Simulation summary

Pb4SnSe2Te3 in Fmm2, substitutional Bi impurity at the Pb site (site 3 of 4), 1 in every 12 substituted; r²SCAN+rVV10+SOC (remark: doubtful: it includes the strain energy of another functional's geometry); energy of substitution 0.91 eV
NbPd2 in Immm, substitutional Mn impurity at the Pd site, x_Mn = 25%; PBEsol; D(E) averaged from about 0.4 eV below to about 0.4 eV above EF 0.784 states/eV per atom; spin polarisation in the vicinity of the Fermi level -21.01 %; net μ_spin per cell 3.2 μB; largest local magnetic moment (spin contribution) 3.271 μB
RbCrS2O8 in P-3, substitutional Te impurity at the S site, 1 in every 6 substituted; ωB97X; calculated width of the largest electronic gap close to EF 9.693 eV; calculated gap between the highest occupied and lowest unoccupied levels 9.693 eV; net μ_spin per cell 9 μB; largest local magnetic moment (spin contribution) 2.823 μB
InAl3B4As8 in Cm; r2SCAN; lattice parameter a 6.461 Å; cell parameter along the b axis 3.730 Å; unit cell dimension c 25.13 Å
Gd3InO6 in R-3, substitutional Zr impurity at the In site (site 2 of 2), 1 in every 4 substituted; PBEsol; energy of substitution -3.91 eV
La2Rh3Au in R-3m, neutral Au vacancy, 24-atom cell; r²SCAN+SOC; D(E) averaged from about 0.4 eV below to about 0.4 eV above EF 0.656 states/eV per atom
Hf3Zr3GaBi2 in P-62m, (10-10) surface, 19.7 Å film; r2SCAN; WF 3.65 eV
LiPoO2Br in P21/m, (001) facet, 14.4 Å thick film; r2SCAN; surface energy σ 0.83 J m⁻²
TiCoAl in Cmcm, (100) facet, 7.7 Å thick film; HSE12 (remark: doubtful: it includes the strain energy of another functional's geometry); surface energy σ 2.36 J m⁻²
La2SeF2Cl2 in R-3m; vdW-DF2; hole conductivity effective mass (directional harmonic mean) 1.089 m0
Ba2In2AsP in Pmn21; PBEsol+D3; D(E) averaged from about 0.4 eV below to about 0.4 eV above EF 0.237 states/eV per atom
Cr2Si2O7 in C2/m; HSE12 (remark: not the ground state); calculated width of the largest electronic gap close to EF 4.937 eV; calculated gap between the highest occupied and lowest unoccupied levels 4.937 eV; largest local magnetic moment (spin contribution) 2.643 μB
Sc5Pt4Ga in P4/mmm, (110) facet, 4.6 Å thick film; HSE06 (remark: doubtful: it includes the strain energy of another functional's geometry); surface energy σ 1.28 J m⁻²
SnGe2Si5 in I-42m, substitutional Sb impurity at the Si site (next to 4 Si), 1 in every 25 substituted; PBEsol; energy of substitution 1.05 eV
Ba4Sr2Ca3 in C2/m, (100) facet, 9.4 Å thick film; optB88-vdW (remark: doubtful: it includes the strain energy of another functional's geometry); surface energy σ 0.43 J m⁻²
ZnGa2S2Te2 in P1, neutral S vacancy (site 2 of 2), 35-atom cell; HSE06; calculated width of the largest electronic gap close to EF 2.069 eV; calculated gap between the highest occupied and lowest unoccupied levels 2.069 eV